Simulation summary

LAK + Boltzmann transport with a constant relaxation time predicts that Sn$_{3}$Ba$_{5}$ (space group #140) (r2SCAN structure) (remark: the same calculation in r2SCAN missed its lab check on Hall coefficients for a constant mean free path; its Fermi surface is small, so slight doping could change this greatly; so anisotropic that a polycrystal's value can lie far from the mean) has a low-field Hall coefficient R$_{0}$ for H ∥ a at T = 295 K of -101 ×10⁻¹⁰ m³/C, an ordinary weak-field Hall coefficient at 295 K with the field along the c axis (negative for electron-like carriers) of 208 ×10⁻¹⁰ m³/C and an orientation-averaged normal Hall coefficient at 295 K (low field, negative for n-type conduction) of 2.03 ×10⁻¹⁰ m³/C.
r2SCAN+SOC + Boltzmann transport with a constant relaxation time gives B2 GaRh (r2SCAN structure) (remark: the same calculation in r2SCAN missed its lab check on Hall coefficients for a constant mean free path; the mean Hall coefficient's sign depends on the scattering that is assumed) an ordinary Hall coefficient R$_{0}$ in the weak-field limit at 295 K (negative for electron-like carriers) of 0.658 ×10⁻¹⁰ m³/C.
r2SCAN+SOC + Boltzmann transport with a constant relaxation time predicts that Mo$_{2}$Lu$_{2}$C$_{3}$ (space group #12) (r2SCAN structure, axes b < c < a) (remark: the same calculation in r2SCAN missed its lab check on Hall coefficients for a constant mean free path; the mean Hall coefficient's sign depends on the scattering that is assumed; so anisotropic that a polycrystal's value can lie far from the mean) has an orientation-averaged normal Hall coefficient at 295 K (low field, negative for n-type conduction) of -4.57 ×10⁻¹⁰ m³/C.
LAK + Boltzmann transport with a constant relaxation time predicts that Cu$_{2}$LuSi$_{2}$ (space group #139) (r2SCAN structure) (remark: the same calculation in r2SCAN missed its lab check on Hall coefficients for a constant mean free path) has a low-field Hall coefficient R$_{0}$ for H ∥ a at T = 295 K of 1.36 ×10⁻¹⁰ m³/C, an ordinary weak-field Hall coefficient at 295 K with the field along the c axis (negative for electron-like carriers) of 0.215 ×10⁻¹⁰ m³/C and an orientation-averaged normal Hall coefficient at 295 K (low field, negative for n-type conduction) of 0.979 ×10⁻¹⁰ m³/C.